Compound  Space group  System  Theory  Remark  Result  experimental value
HfTaC2  P4/mmm  -  r2SCAN  -  mean atomic volume 11.7 Å^3/atom  -
wurtzite cadmium sulphide  -  -  r2SCAN  -  E_f -0.80 eV atom⁻¹  formation enthalpy -157 kJ/mol (wurtzite, 298 K)
CaPbO₂  Pmma  -  revPBE+D3(BJ)  -  mean atomic volume 16.1 Å^3/atom  -
BaPbH₆  R-3m  -  WC  doubtful  mean density of states in a window of roughly ±0.2 eV centred on E_F 0.031 states/eV per atom  -
Mn₃AuZn₂  Cmmm  uniaxially strained by -1.6% along [001]  PBEsol  -  total magnetic moment per atom 1.63 μB/atom  -
Sc₆AlN₇  C2/m  -  SevenNet-0 (machine-learned potential)  -  frequency of the lowest Γ-point optical mode (negative values denote imaginary frequencies) 126.9 1/cm  -
InAl₃N₄  P3m1  constrained to the InGa₃N₄ lattice  PET-MAD-S 1.6 (machine-learned potential)  without LO-TO splitting  highest Γ-point phonon frequency 769 1/cm  -
Pb₆OTe₅  C2/m  +1.2% (001) biaxial strain  PBE  -  first-shell O bond distance (max.) 2.257 Å; ε_zz (z normal to the (001) plane) -0.625 %  -
NbSiC2  P63mc  -  PBEsol  -  density ρ 4.957 g/cc; mean nearest-neighbour (NN) spacing 1.954 Å; lattice constant a 3.184 Å; c-axis lattice parameter 11.06 Å; Nb-site bond length averaged over the 4 nearest neighbours 2.071 Å  -
Ga₂AlP₃  I-4m2  constrained to the Ga₂AlAs₃ lattice  HSE06@PBE  -  calculated E_g^dir 2.005 eV  -
TbTe₂  P4/nmm  -  PBEsol  -  mean density of states in a window of roughly ±0.2 eV centred on E_F 2.671 states/eV per atom; spin polarization around the Fermi energy -94.02 %; maximum local spin moment 5.653 μ_B  -
GeSi₃C₃Sn  P3m1  -  RPBE  -  mean density of states in a window of roughly ±0.4 eV centred on E_F 0.142 states/eV per atom  -